Computed values

Formula, Symmetry, Case, Functional, Remark, Result, lab value
MgCdCr4Se8, F-43m, -, PBE, -, directionally averaged hole effective mass (harmonic mean) 1.623 mₑ; largest atomic spin magnetic moment 3.175 μ_B, -
P, -, "O substituting for P in a sheet, under +0.8% of biaxial strain in its plane, 1 in 32", PBE, doubtful, WF 4.8 eV, -
W3MoS4TeSe3, Pm, -, r2SCAN+D3(BJ), -, Se–neighbour distance averaged over the 3 closest atoms 2.527 Å; Te–neighbour distance averaged over the 3 closest atoms 2.704 Å, -
In6Te3Se2S, Cm, "sheet, 1-layer", PBE+D3(BJ), -, mean nearest-neighbour distance 2.708 Å; distance between the outermost atomic planes 5.520 Å; lattice parameter a 7.153 Å, -
AlGa5As6, Cm, -, r2SCAN, -, directionally averaged hole effective mass (harmonic mean) 0.116 mₑ, -
Bi2S3, R-3m, -, LDA, -, calculated Eg (direct) 0.409 eV, Bi2S3 (Pnma): smallest direct gap 1.7 eV (electrodeposited film)
NbSSe, P63mc, -, PBE+D3(BJ), -, ΔEf -1.0 eV atom⁻¹, -
SiGe5C6, P31m, -, PBEsol, -, average volume per atom 12 Å³ per atom, -
rocksalt HfN, -, -, PBE, doubtful: it includes the strain energy of another functional's geometry, ΔEf -1.8 eV atom⁻¹, formation enthalpy -371 kJ/mol
ThRhAl, P31m, "neutral B interstitial, 27-atom host supercell, chemical potentials taken from the elemental phases", r2SCAN, -, E_f 1.3 eV, -
ZrMoN2, P-6m2, "(11-20) surface, film thickness 8.9 Å", r2SCAN, -, density of states N(E) averaged over approximately EF ± 0.2 eV 0.634 states/eV per atom, -
MgCu2-type BaRh2, -, "La at the Ba position, 1-in-8 replacement", PBEsol, -, substitution energy -2.0 eV, -